Compound  Symmetry  System  Method  Result
BiYO2Te  I4mm  +2.4% uniaxial strain along [100]  GW (G₀W₀@PBEsol)  theoretical minimum vertical band gap 1.822 eV
Pd4GeSi  P-6m2  -  PBEsol  mass density 10.24 g/cm³; nearest-neighbor distance averaged over all atoms 2.535 Å; cell length a 4.208 Å; unit-cell edge length c 5.568 Å; mean first-shell distance at the Pd site 2.753 Å
ordered Sn<sub>0.125</sub>Si<sub>0.875</sub>  Cm  uniaxial strain ∥ [100]: +1.5%  r²SCAN  longest Sn–neighbour distance in the first coordination sphere 2.565 Å; average lateral strain -0.329 %
ordered W<sub>0.75</sub>Mo<sub>0.25</sub>Si<sub>2</sub>  C2/m  uniaxial strain ∥ [010]: -0.75%  MACE-MPA-0 (machine-learned potential)  total energy per atom referenced to zero strain 1.039 meV/atom; axial stress under uniaxial loading (tensile positive) -3.302 GPa